Calculated properties

## Bi6O8S (space group C2/m)
r²SCAN results
formation enthalpy: -1.1 eV per atom